Simulation summary

Crystal, Symmetry, Case, Method, Remark, Result
Pr2O2S, P-3m1, T/K = 300, DFT (r2SCAN), -, cubic-to-harmonic force ratio in percent at classical thermal displacements 15; four-phonon percentage of the total scattering rate of heat-carrying phonons 4; 100 × κC/(κP + κC) 1
AlCrS3, Cmc21, -, r2SCAN+rVV10, -, cv at 298 K 0.605 J g⁻¹ K⁻¹
Al2Ca3Ge3O12 garnet, -, -, DFT (r2SCAN), -, 1D u_rms(Ca) at 0 K 0.045 angstrom; 1D u_rms(Al) at 0 K 0.043 angstrom; 1D u_rms(Ge) at 0 K 0.033 angstrom; 1D u_rms(O) at 0 K 0.052 angstrom
Ba3MgPtO6, R-3c, holes, HSE06 + spin-orbit coupling, "The holes are so heavy that they may hop rather than move in bands, which the calculation assumes", Seebeck coefficient at 300 K and a carrier concentration of 1e+18 cm⁻³ 733 μV/K; Seebeck coefficient at 300 K and a carrier concentration of 1e+19 cm⁻³ 534 μV/K; Seebeck coefficient at 300 K and a carrier concentration of 1e+20 cm⁻³ 335 μV/K; Seebeck coefficient at 300 K and a carrier concentration of 1e+21 cm⁻³ 132 μV/K
ErSeO3F, P2_1/c, T/K = 600, DFT (r2SCAN), -, median free path of the heat carriers 10 nm; median group velocity of heat-carrying phonons 2.3 km s⁻¹; thermal-conductivity-weighted median phonon lifetime 3.6 ps
AgNb(PO4)2, C2/m, -, r2SCAN + spin-orbit coupling, "The holes are so heavy that they may hop rather than move in bands, which the calculation assumes", "S (undoped, highest-σ direction, 900 K) -1082 μV/K; Seebeck coeff. (intrinsic, 2nd most conductive direction, 900 K) -688 μV/K; Seebeck coefficient α without doping (third most conductive axis, T = 900 K) 894 μV/K"
ordered Hg0.5Zn0.5Se, Cm, -, r2SCAN + spin-orbit coupling, "The undoped crystal's own electrons and holes change the coefficient by 10 μV/K or more up to 10¹⁸ per cm³ at 600 K and up to 10¹⁹ at 900 K, and the second set's often at heavier doping and lower temperature too. Those values, of which some even have their sign reversed, hang on the gap, and on giving electrons and holes the same relaxation time. r2SCAN usually makes a gap too narrow. HSE06 gives these bands a gap of 0.84 eV", σ/τ at zero doping and T = 300 K 0.0016 ×10¹⁸ per Ω m s; σ/τ at zero doping and T = 600 K 0.11 ×10¹⁸ per Ω m s; σ/τ at zero doping and T = 900 K 0.58 ×10¹⁸ per Ω m s
MoWScO6, P-31c, -, r2SCAN+U, without LO-TO splitting, highest optical phonon frequency at Γ 802 cm-1
Zn2GaSbO6, R3, -, DFT (r2SCAN), -, average on-site harmonic force constant for zinc 160 N/m; average on-site harmonic force constant for gallium 240 N/m; average on-site harmonic force constant for antimony 572 N/m; average on-site harmonic force constant for oxygen 225 N/m
Ca2CoTeO6, P21/c, at 300 K, r2SCAN+U, -, "κ_lat (a axis) 4.9 W m⁻¹ K⁻¹; κL along b 4.8 W m⁻¹ K⁻¹; κL,c 5.1 W m⁻¹ K⁻¹"
In3Ni2, P-3m1, -, DFT (r2SCAN), -, resistivity temperature coefficient α at 300 K 0.36 % per K; specific electrical resistance at 77 K 1.2 micro-ohm cm; electrical resistivity ρ at 300 K of a 8 nm wire oriented along the most favourable of the three axes 20 micro-ohm cm; current-weighted electron mean free path at 300 K 22 nm; Drude scattering time τ at 300 K 25 fs; Wiedemann–Franz electronic thermal conductivity at 300 K 100 W m⁻¹ K⁻¹
SnBa2OF6, Cc, -, DFT (r2SCAN), -, 1D u_rms(Ba) at 298 K 0.096 angstrom; 1D u_rms(Sn) at 298 K 0.080 angstrom; 1D u_rms(O) at 298 K 0.116 angstrom; 1D u_rms(F) at 298 K 0.125 angstrom
BiDyBa2O6, Fm-3m, -, hybrid DFT (HSE06), -, clamped-ion dielectric permittivity ε(∞) 4.12; refractive index n 2.03; optical anisotropy Δn 0.000; below-gap reflectance 0.116; electronic polarizability 19.4 Å³ per formula unit
Ba2MgSi2O7, P-421m, -, DFT (r2SCAN), -, maximum squared thickness-shear coupling factor 0.1 %; largest effective e31 of a substrate-clamped film 0.14 C m⁻²; maximum piezoelectric energy-harvesting figure of merit (FOM) 0.3 GPa
V2MnAg2SrO8, C2/c, -, r2SCAN+U and HSE06, -, highest polar longitudinal optical phonon frequency 923 cm-1
Cu3POSe3, Cm, electrons, HSE06 + spin-orbit coupling, -, largest ratio of power factor to scattering time at 300 K with a thermopower of at least 100 μV/K in magnitude 2.7 ×10¹⁰ W/(m K² s)